wurtzite AlN (P63mc), C on N's site next to a vacancy of N, charge -1, spin 1/2, about Cs symmetry, nucleus: N with 4 Al at 1.87 to 1.89 Å, 4.49 Å from the atom with the most spin by r²SCAN on HSE06 geometries (remark: in a test radical the isotropic part was over 25% off the all-electron value) → a<sub>iso</sub>(¹⁴N) 27.0 MHz, dipolar hyperfine coupling T of ¹⁴N (A∥ = A<sub>iso</sub> + 2T) 2.56 MHz
the reaction SiN* → N* + Si* on Al/Ir-terminated IrAl(110) by rev-vdW-DF2 → stretched N-Si bond length in the TS geometry (bond breaking) 2.69 Å, ν<sub>imag</sub> of the transition state (magnitude, slab frozen) 49 cm-1, net atomic Bader charges summed over the adsorbate in the transition state -0.94 e, ZPE correction to the forward barrier -0.03 eV
amorphous HfO<sub>2</sub> surface bearing 6.7 OH groups per nm², reaction O-H* + Hf(NMe2)4 → O-Hf(NMe2)3* + HNMe2 (Hf(NMe2)4 = tetrakis(dimethylamido)hafnium) at a full inhibitor layer of trimethoxy(propyl)silane (bound by Si(nPr)(OMe)3 + H* → SiC5H13O2* + CH4O; 2.5 per nm²), less one molecule per cell,, surface cell area 1.19 nm², p = 10 Pa by transition-state theory on optB88-vdW//r²SCAN+rVV10 (remark: not checked against measurements; from a constrained structure, not a true saddle; one patch of a glass that a learned potential made; the top may be a constrained point on the way into the layer; with estimated vibrations) → Arrhenius activation energy for reaction from the adsorbed state (250 °C) 0.76 eV, log10 of the rate constant from the adsorbed state in s⁻¹ at 250 °C 0.2, base-10 logarithm of the reverse rate coefficient in s⁻¹ at 250 °C 7.3, log10 of the reaction probability per impingement at T = 250 °C -8.5
gas-phase ion-pair formation e⁻ + Rh(acac)(C4H6) → Rh(C4H6)⁺ + acac⁻ + e⁻, acac: acetylacetonato, ligand: butadiene by r²SCAN-D4//ωB97X-D3(BJ) (remark: not checked against measurements) → thermochemical onset at 0 K 8.01 eV
gas-phase reaction GeMe3(dmp) → GeMe3 + dmp, dmp: 3-dimethylaminopropyl by PBE0-D3(BJ) → Ge-C bond length to the leaving ligand in the reactant 1.963 Å, Ge-N bond length to the leaving ligand in the reactant 3.880 Å, total Wiberg-Mayer bond order to the dissociating ligand 0.89, k<sub>rel</sub> (relaxed force constant) of the bond undergoing dissociation 246 N/m, QTAIM charge of the leaving ligand in the reactant -0.38 e, D<sub>e</sub> (frozen fragment geometries) 365 kJ/mol
H-covered InP(001)-2×2, reaction AsH3(g) + H* → AsH2* + H2(g) (exchange with a surface group; the molecule's H atom bonds to the surface group's H atom, and the rest of the molecule stays on the surface) at a surface P atom, one H on each dimer, 1.39 nm² cell by RPBE//r²SCAN+rVV10 (remark: not checked against measurements) → pre-reaction adsorption energy, negative when bound 0.14 eV, reaction energy with both reactants and products at infinite separation 0.53 eV, reaction energy ΔE, separated reactants → adsorbed products (before desorption) 0.58 eV, desorption energy of the gas-phase product -0.05 eV
a-InGaZnO (In:Ga:Zn = 2:2:1), In atom (with a share of the trapped electrons; neighbours O at 2.17, 2.18, 2.20 and 2.25 Å; nearest metal Ga at 2.64 Å; 2.79 Å from the defect) at interstitial H (charge -1; as a hydroxyl; nearest metals Ga at 2.7 Å, In at 2.7 Å, In at 2.8 Å, In at 2.9 Å and In at 3.1 Å) by HSE06 on r²SCAN geometries (remark: such values missed their lab check, which had only other elements; a learned potential made the glass; metals trap two of the electrons, and in HSE06 such forms are almost never as stable as charge +1) → ¹¹⁵In quadrupolar coupling constant C_Q -306 MHz, asymmetry η<sub>Q</sub> of the quadrupole coupling tensor 0.83
wurtzite GaN co-doped with Zn (6.25% of cation sites) and W (2.08% of cation sites), fully relaxed, single Ga<sub>44</sub>Zn<sub>3</sub>WN<sub>48</sub> SQS by r²SCAN+rVV10 (remark: not checked against measurements) → unit-cell parameter a 3.189 Å, lattice constant c 5.184 Å
the gas-phase dissociative ionization e⁻ + LaFCl2 → LaCl2⁺ + F + 2 e⁻ by ωB97M-V//ωB97X-D3(BJ) (remark: not checked against measurements) → thermochemical onset at 0 K 12.73 eV
amorphous InGaZnO4 of low density (4.75 g/cm³), O atom (neighbours Ga at 1.86 Å (which has 4 O), Ga at 1.88 Å (3 O), In at 2.15 Å (5 O); 2.36 Å from the defect) at an O vacancy (charge +1; the missing O was bonded to 2 In and 1 Ga; nearest metals Ga at 1.7 Å, In at 2.3 Å, In at 2.3 Å, Ga at 3.3 Å and Zn at 3.3 Å) by HSE06 on r²SCAN geometries (remark: a learned potential made the glass; this form is never the stable one in HSE06) → site-projected s spin magnetisation (PAW sphere) 0.015 electrons, spin-up minus spin-down p occupancy of the atom's PAW sphere 0.032 electrons
amorphous SiBCN with 8% H and one added Cu atom, charge +2, Fermi level at the gap centre, ⟨lowest-energy site⟩ averaged over the simulation cells by PBEsol on r²SCAN geometries (remark: not checked against measurements; the glass is a bond-switching model; the guest binds to a flaw of the glass in some cells; an electronic state is unsure; the glass settled further in some cells; this method may prefer other sites) → formation energy in the Cu-rich limit (bulk Cu reference) 1.65 eV, solution energy relative to a free Cu atom -2.43 eV
amorphous Al<sub>2</sub>O<sub>3</sub> surface bearing 7.2 OH groups per nm², reaction O-[C3H9Si]* + MoOCl4 → O-MoOCl3* + [C3H9Si]Cl at a full inhibitor layer of (dimethylamino)trimethylsilane (bound by SiMe3(NMe2) + H* → SiC3H9* + C2H7N; 2.7 per nm²), less one molecule per cell,, surface cell area 1.11 nm², p = 10 Pa by transition-state theory on optB88-vdW//r²SCAN+rVV10 (remark: not checked against measurements; one patch of a glass that a learned potential made; the slab has a lower form; with estimated vibrations) → log10 of the site-normalised net rate (s⁻¹) at 250 °C, parallel reactions not considered -1.0, log10 of the site-normalised net rate (s⁻¹) at 400 °C, parallel reactions not considered -1.0, log10 of the site-normalised net rate (s⁻¹) at 550 °C, parallel reactions not considered -0.9
wurtzite GaN, Au<sub>Ga</sub>, net charge -2 e by r2SCAN (remark: such values missed their lab check) → initial-state ΔBE(N 1s) vs. defect-free crystal (single atom at r = 2.2 Å from defect center) -1.29 eV, N 1s ΔBE (initial state, defective minus perfect crystal, 3-atom average at 2.3 Å from the defect center) -1.56 eV
Y_Hf–V_O complex at the 180° (010) domain wall in orthorhombic Pca2_1 Hf<sub>0.5</sub>Zr<sub>0.5</sub>O<sub>2</sub>, unchanged tetragonal pattern, no offset of the polar layers, alternating (001) cation layers, defect complex of charge +1 at (0, 0, 0) and (-0.25, -0.25, -0.25) in the nonpolar parent's unit cell, 3-coordinated O site, one complex per 53 Å² of domain wall, wall propagating by O shifts within the same cation tetrahedron by PBEsol on r²SCAN+rVV10 geometries (remark: not checked against measurements) → barrier to domain-wall motion in the defect-free reference, same wall area 0.127 eV
the gas-phase reaction CH3CH2SH + Si(OCH3)(OSiH3)3 → Si(OH)(OSiH3)3 + CH3CH2SCH3, second reactant: a molecular model of a methoxy group; surface modeled: silica by r²SCAN-D4//ωB97X-D3(BJ) (remark: not checked against measurements) → ΔH of reaction at 298 K -44.7 kJ/mol
indium zinc oxide (amorphous, 1 In per 1 Zn), O vacancy (charge +1; the missing O was bonded to 4 In; nearest metals In at 1.9 Å, In at 2.2 Å, In at 2.7 Å, In at 2.7 Å and Zn at 3.1 Å) by LAK on r²SCAN geometries (remark: not checked against measurements; a learned potential made the glass; it may ionize in a larger cell; this form is never the stable one in HSE06) → rms width of the whole ESR spectrum from In, Ga and H hyperfine coupling 386.6 mT, root-mean-square width of the entire electron spin resonance spectrum arising from indium, gallium and hydrogen hyperfine interactions (neglecting the nucleus that broadens it most) 42.2 mT, spin-density participation ratio normalised to a cell of about 160 atoms 0.061